DD-PBE0 on HSE06 geometries predicts that the complex formed by Y on the Al site and Cl on the O site (YAl–ClO) in alpha-alumina (charge +2, spin 1/2, about C1 symmetry, nucleus: Al with 6 O at 1.84 to 1.96 Å, 1.93 Å from the atom with the most spin) has a ²⁷Al quadrupolar coupling constant of 3.47 MHz and a net unpaired spin inside the atomic Voronoi polyhedron of -0.002 electrons. DFT-HSE06 predicts that Nb on the Al site (NbAl) in CuAu-ordered AlGaAs₂ (P-4m2) (alloy with ordered site occupancies) (remark: a charge may not be stable) has a highest stable charge state of 2 e. DFT-HSE06 gives Ir on the In site (IrIn) in AlIn₃As₄ (P-43m) (alloy with ordered site occupancies) a zero-phonon line energy E_ZPL for capture of an electron by the defect with charge +1 of 0.56 eV, a Franck–Condon shift for electron capture at charge +1 of 0.19 eV, an average vibrational quantum for electron capture by a centre of charge +1 of 22 meV, a lower bound on the HR factor for electron capture at charge +1 of 8.7, a classical barrier for electron capture by multiphonon emission at a center of charge +1 of 0.17 eV and a vertical emission energy for radiative electron capture by the +1 state of 0.36 eV. DFT-r2SCAN predicts that an O atom (bonded to 1 In and 3 Zn; 2.97 Å from the defect) at interstitial H (charge -1; as H on metal; nearest metals Zn at 1.7 Å, Zn at 1.8 Å, Zn at 2.9 Å, Zn at 2.9 Å and In at 3.1 Å) in amorphous mixed oxide of indium, gallium and zinc in the atomic proportions 5:1:6 (remark: not checked against measurements; a learned potential made the glass; usually not the lowest form at this charge; without the cell's charged background, about 0.2 eV higher per unit of positive charge; with the core hole its sign may differ) has an initial-state O 1s core-level shift (CLS) from the mean O binding energy in the defect-free film of -0.14 eV and an initial-state oxygen 1s core-electron binding energy minus that of the same atom without the defect of -0.06 eV. RPBE//r2SCAN+rVV10 gives the etch step (*O)3SiF + HF(g) + H2O(g) → (*O)2SiF2 + *OH + H2O(g) (HF breaking the Si-O back bond, with H2O as the proton's relay; biaxially strained by -4%) on α-cristobalite SiO2(101) with 4.9 single silanols per nm² (1.50 nm² cell) (remark: not checked against measurements; a better way to the gas may need less) an energy required to desorb the volatile reaction product of 0.01 eV. TASK on r2SCAN geometries gives Ge-substituted InAlP₂ (P-4m2, 6.25% of In atoms replaced, dopant density 6.8×10²⁰ cm⁻³) (ordered alloy phase, periodic dopants in the neutral charge state, undoped r2SCAN lattice vectors, spin-orbit effects omitted) (remark: not checked against measurements) an EV(doped) − EV(undoped) with the host cores aligned of -0.028 eV, a valence-band-edge spectral weight after doping of 98 %, a fraction of the valence band edge state on germanium of 0.4 %, a VBM exchange splitting ΔEex (minority − majority) of 0.017 eV, a change in CBM energy due to doping, with the host atom cores as reference of -0.062 eV and a spectral weight PKm(k) of the conduction band edge state of 96 %. r2SCAN+rVV10 predicts that the reaction O-Sn(NMe2)3* + OH → O-Sn(NMe2)2(OH)* + NMe2 (ligand's substitution by a radical; following O-H* + Sn(NMe2)4 → O-Sn(NMe2)3* + HNMe2; the grafted Sn is bonded to one O and one OH of the surface) on hydroxylated rutile SnO2(110), with 4.7 terminal OH and 4.7 bridging OH per nm² (1.29 nm² cell) (remark: sensitive to the slab's thickness; the starting surface has a lower form) has a d(Sn-O) of the new bond, product of 1.99 Å. PBEsol ΔSCF on r2SCAN+rVV10 geometries predicts that an Al atom (bonded to 2 C and Cl, and to F of the surface) of intact adsorbed AlMe2Cl on β-Si₃N₄(0001) with 6.0 F and 6.0 NH per nm² (coverage = 0.67/nm2) (remark: its lab check passed, but had no case like this; its calibration, in a metal, may not carry over) has an Al 2p3/2 core ionization energy (relative to the vacuum level of the surface with no adsorbate, calibrated using one experimental peak) of 78.94 eV. DFT-HSE06 gives interstitial N in Ga7AlAs8 (F-43m) (an ordered alloy) (remark: a lower state may be missing; this method missed its lab check on levels) a zero-phonon line energy E_ZPL for capture of an electron by the defect with charge 0 of 0.41 eV, a Franck–Condon shift for electron capture at charge 0 of 0.44 eV, an average vibrational quantum for electron capture by a centre of charge 0 of 34 meV, a lower bound on the HR factor for electron capture at charge 0 of 13.0 and a classical barrier for electron capture by multiphonon emission at a center of charge 0 of 0.00 eV. optB88-vdW//rev-vdW-DF2 predicts that the conversion of surface-bound HCOOH to surface-bound CHOH and one O adatom on Ir(111) with acac preadsorbed at an areal density of 1.9 nm⁻² (1.61 nm² cell, acac: acetylacetonate) (remark: the same calculation in rev-vdW-DF2 missed its lab check on clean surfaces' barriers) has a forward barrier Ea,fwd, referenced to the adsorbed reactant of 0.96 eV and a reverse activation barrier from the separately adsorbed products of 0.73 eV. RPBE on r2SCAN geometries predicts that Cr hopping between interstitial positions in trinickel silicide (Ni₃Si) (Pm-3m) has a transition-state chromium magnetic moment of 1.18 μ_B. HSE06-D3(BJ)//r2SCAN+rVV10 predicts that the reaction H2S(g) → SH* + H* (dissociative adsorption; SH goes to the In atom and H to the P atom) at two bonded surface atoms (bare In and bare P) on InP (111)A (clean, 2x2 reconstruction) (surface supercell of 1.80 nm²) (remark: not checked against measurements) has a binding energy before reaction (negative if bound) of -0.49 eV and a ΔE_rxn from the separated reactants to the product of -1.08 eV. HSE06-D3(BJ)//r2SCAN+rVV10 predicts that a neutral In atom on Si's site in H-saturated Si(001)-(2×1) surface (simulation cell of area 2.36 nm²) (remark: r2SCAN+rVV10 missed its lab check; its electronic state is in doubt) has a segregation energy from the ninth atomic layer to the top atomic layer (negative if favourable) of -0.24 eV, a segregation energy, ninth to second atomic layer, negative values favorable of -0.20 eV, a layer-9-to-layer-3 segregation energy at a between-row site, negative for favourable segregation of -0.36 eV, a surface segregation energy from the 9th to the 3rd atomic layer (below a dimer row), negative if favored of 0.23 eV, a segregation energy L9 → L4 (between dimer rows), negative if segregation is favoured of -0.16 eV and a segregation energy L9 → L4 (under a dimer row), negative if segregation is favoured of 0.25 eV. rev-vdW-DF2 predicts that the reaction Cu(P(CH3)3)Cp(g) + 1/2 H2(g) → Cu(s) + CpH(g) + P(CH3)3(g) (remark: this method missed its lab check, putting depositions too far uphill) has an electronic energy change of the reaction, ΔE of -0.36 eV, a Gibbs free energy change at 200 °C for gaseous reactants and products each at 1 bar of -0.66 eV, a Gibbs free energy change at 300 °C for gaseous reactants and products each at 1 bar of -0.72 eV and a Gibbs free energy change at 400 °C for gaseous reactants and products each at 1 bar of -0.79 eV. rev-vdW-DF2 gives CH₂CH₂OH on (111)-oriented rhodium with a preadsorbed MeCp density of 1.9 × 10¹⁴ cm⁻² (A = 1.57 nm²) (remark: this method missed its lab check on clean surfaces; the clean surface's cell may differ in width) a weakening of adsorption relative to the clean surface (positive if weaker) of 0.14 eV. transition-state theory on RPBE//r2SCAN+rVV10 predicts that the etch step (*Ge)2(*GeH)Ge(SH) + HCl(g) → (*Ge)2(*GeH)GeCl + H2S(g) (HCl replacing SH) on (2×1)-reconstructed Ge(100) surface with one SH/H pair on every dimer and all SH on the same side of the row (reacting Ge with initial Ge–S 2.27 Å and Ge–Ge 2.45, 2.46, 2.51 Å, 2.27 Å bond cleaved, 1.28 nm² supercell) (remark: r2SCAN+rVV10 missed its lab check on barriers) has a log10 of the forward rate per vacant site (s⁻¹) from the gas at a reactant partial pressure of 1 Torr and 25 °C of -14.4, a log10 of the forward rate per vacant site (s⁻¹) from the gas at a reactant partial pressure of 1 Torr and 250 °C of -7.2 and a log10 of the forward rate per vacant site (s⁻¹) from the gas at a reactant partial pressure of 1 Torr and 600 °C of -3.3.